DFT results

compound	space group	case	functional	remark	result
N2 Pb3 Sc8 Sn1	Amm2, No. 38	-	PET-OMat-S (machine-learned potential)	-	G_H 44.95 GPa; Young's modulus E in the Hill approximation 112.8 GPa; Hill-averaged Poisson ratio 0.254; longitudinal acoustic velocity (polycrystalline average) 4.644 km s⁻¹; isotropic aggregate V_S 2.665 km s⁻¹; Debye temperature derived from elastic moduli 318.8 K
V3NbMn4	Pmmm	-	PBEsol	-	DOS within ~0.2 eV of E_F 0.385 states/eV per atom
Cs4CuHgAs2	C2/m	-	TM	-	theoretical electronic band gap 0.00 eV
S6 Sc5	C2/m, No. 12	-	PET-OMat-S (machine-learned potential)	-	G_H 52.65 GPa; Young's modulus E in the Hill approximation 129.7 GPa; Hill-averaged Poisson ratio 0.232; longitudinal acoustic velocity (polycrystalline average) 6.762 km s⁻¹; isotropic aggregate V_S 3.997 km s⁻¹; Debye temperature derived from elastic moduli 493.1 K
C4H12Br4FeAs	F-43m, No. 216	+4.5% shear strain between [001] and [110]	LDA	-	max. atomic spin moment m_s 3.547 Bohr magnetons
CO2	Pa-3	at 1.5 GPa	LDA	-	theoretical smallest valence-to-conduction band gap at the same k-point 6.706 eV
Fe1 Ir1 Pt6	I4/mmm, No. 139	-	PET-OMat-S (machine-learned potential)	-	bulk modulus K 169 GPa
Ga1 Lu1 O3	Cmcm, No. 63	-	HSE06	-	theoretical electronic band gap 5.17 eV
Ca1 Nb2 O8 Zr1	I-4m2, No. 119	-	DD-r²SCANH	-	theoretical electronic band gap 5.68 eV
Pt4 Ti3	I4/mmm, No. 139	-	r²SCAN	-	DOS within ~0.2 eV of E_F 0.677 states/eV per atom
As1 Ni1 V1	Pnma, No. 62	-	HSE06	-	average volume per atom 12.7 A^3/atom
Br2 Cl1 Mn1	Ama2, No. 40	-	HSE06	doubtful: it includes the strain energy of another functional's geometry	formation enthalpy -0.93 eV per atom
Ge2 Ir3 Si2 Zr1	Pm, No. 6	-	r²SCAN	-	first-shell ⟨d⟩ at the Ir site 2.643 Å
Al4 Pt2 Ti1 W1	Pmm2, No. 25	-	PBEsol	-	formation enthalpy -0.48 eV per atom
Mo2 Se1 Te7 W2	P3m1, No. 156	-	HSE06	-	theoretical smallest valence-to-conduction band gap at the same k-point 0.823 eV; orientationally averaged effective hole mass (harmonic average) 1.334 m_0
Se5 Ta1	Cmcm, No. 63	+1% biaxial strain in the (100) plane	r²SCAN	-	DOS within ~0.4 eV of E_F 0.327 states/eV per atom